First-principles data

| formula | symmetry | system | theory | surface energy [J m⁻²] |
|---|---|---|---|---|
| (11-20)-oriented CrIr surface | No. 187 | thickness t = 4.0 Å | PBEsol | 3.32 |